Simulation summary

According to r2SCAN+rVV10, C9H7BrO2 (P1, #1) has a minimum C–H interatomic distance of 1.08 Å, a minimum C–O interatomic distance of 1.21 Å, a C–C nearest-neighbor distance of 1.33 Å and a minimum C–Br interatomic distance of 1.91 Å.
According to r2SCAN, Be17Zr2 (R-3m, #166) has a Be–Be nearest-neighbor distance of 2.11 Å and a minimum Zr–Be interatomic distance of 2.65 Å.
At the r2SCAN level, Mg6YCa (Amm2, #38) shows a Mg–Mg nearest-neighbor distance of 3.17 Å, a minimum Y–Mg interatomic distance of 3.29 Å and a minimum Ca–Mg interatomic distance of 3.32 Å.
According to r2SCAN, V2C (Pnma, #62) has a minimum V–C interatomic distance of 1.99 Å.